DFT results

With r²SCAN+U, we obtain for NaV3O7 [Pmmn] a modulus of rigidity of 27 GPa and an E of 68 GPa.

With r²SCAN+rVV10, we obtain for rock-salt HgPo a modulus of rigidity of 17 GPa and an E of 46 GPa.

With r²SCAN, we obtain for BaAs2 [Pc] a modulus of rigidity of 19 GPa and an E of 46 GPa.

Calculations on monoclinic Cu2CdSiTe2Se2 [No. 5] with r²SCAN yield a modulus of rigidity of 25 GPa and an E of 65 GPa.

Calculations on monoclinic Zr2CoSi2 [No. 12] with r²SCAN yield a modulus of rigidity of 106 GPa and an E of 261 GPa.

Calculations on rhombohedral LiTiS2 [No. 160] with LDA yield a modulus of rigidity of 24 GPa and an E of 64 GPa.

Calculations on tetragonal La3Cu2 [No. 139] with r²SCAN yield a modulus of rigidity of 20 GPa and an E of 52 GPa.

With r²SCAN, we obtain for monoclinic ordered BeSiAs0.5P1.5 [No. 5] a modulus of rigidity of 73 GPa and an E of 175 GPa.

Calculations on monoclinic BaCuCdF7 [No. 14] with r²SCAN+U yield a modulus of rigidity of 24 GPa and an E of 64 GPa.

Calculations on HfCuGeAs [P4/nmm] with r²SCAN yield a modulus of rigidity of 75 GPa and an E of 188 GPa.

Calculations on cubic ordered Mg0.75Zn0.25O [No. 221] with r²SCAN yield a modulus of rigidity of 120 GPa and an E of 293.4 GPa.

With r²SCAN, we obtain for tetragonal Ni6GaSi [No. 123] a modulus of rigidity of 109 GPa and an E of 280 GPa.

Calculations on HfTi5N5 [C2/m] with r²SCAN yield a modulus of rigidity of 142 GPa and an E of 357 GPa.

Calculations on CaGaSn [P63/mmc] with r²SCAN yield a modulus of rigidity of 33 GPa and an E of 81 GPa.

Calculations on D019 Fe3Sn with r²SCAN yield a modulus of rigidity of 52 GPa and an E of 136 GPa.

With r²SCAN, we obtain for tetragonal Lu5Ni2Sn [No. 140] (spin polarization neglected) a modulus of rigidity of 23.6 GPa and an E of 63.8 GPa.